DFT results

* zinc-blende aluminium antimonide, substitutional sodium on the aluminum site (NaAl), defect charge of -2: r2SCAN minimum principal value of the onsite force-constant tensor Φ_ii of the sodium atom 4.0 eV/Å², intermediate principal on-site spring constant k_mid of sodium 4.0 eV/Å², on-site IFC of Na (stiffest axis) 4.1 eV/Å²